According to PBEsol, CoFeB2 [I-4m2] (uniaxial strain ε = -1% along [100]) has a V/N of 7.7 Å3/atom.
At the PBEsol level, AgMo [Cmmm] (uniaxial strain ε = +2.4% along [100]) shows a V/N of 15.7 Å3/atom.
At the LDA level, Au2CuClBr2 [P3m1] shows a V/N of 19.5 Å3/atom.
At the rev-vdW-DF2 level, Zr3Hf2S7Se3 [P3m1] shows a V/N of 23.0 Å3/atom.
According to MACE-MPA-0 (machine-learned potential), SrAsNO2 [P4/mmm] has a V/N of 11.9 Å3/atom.
At the r2SCAN level, Mg3CdS2Se2 [P3m1] (P = 8 GPa) shows a V/N of 22.3 Å3/atom.
According to PBE+U, BiFe5O8 [R-3m] has a V/N of 12.2 Å3/atom.
At the PW91 level, CuCo [P-6m2] shows a V/N of 11.5 Å3/atom.